We ran r2SCAN on Fr2AlTe3O12 (R-3m) and found that its PDOS(EF) of aluminum 3p orbitals per eV per atom of Al is 0.011, its PDOS(EF) of tellurium 5s orbitals per eV per atom of Te is 0.001, its PDOS(EF) of tellurium 5p orbitals per eV per atom of Te is 0.011 and its PDOS(EF) of oxygen 2p orbitals per eV per atom of O is 0.44.
We ran r2SCAN+U+rVV10 on Cu3BrCl3 (P63/m) and found that its PDOS(EF) of copper 3d orbitals per eV per atom of Cu is 0.87, its PDOS(EF) of bromine 4p orbitals per eV per atom of Br is 0.87 and its PDOS(EF) of chlorine 3p orbitals per eV per atom of Cl is 0.52.
When SrRuGa4 (Pmma) is calculated with r2SCAN, the PDOS(EF) of strontium 4d orbitals per eV per atom of Sr is 0.33, the PDOS(EF) of ruthenium 4d orbitals per eV per atom of Ru is 0.78, the PDOS(EF) of gallium 4s orbitals per eV per atom of Ga is 0.037 and the PDOS(EF) of gallium 4p orbitals per eV per atom of Ga is 0.34.
When SrLa2Au6 (P6/mmm) is calculated with r2SCAN, the PDOS(EF) of strontium 4d orbitals per eV per atom of Sr is 0.50, the PDOS(EF) of lanthanum 5d orbitals per eV per atom of La is 1.12, the PDOS(EF) of lanthanum 4f orbitals per eV per atom of La is 0.15 and the PDOS(EF) of gold 5d orbitals per eV per atom of Au is 0.056.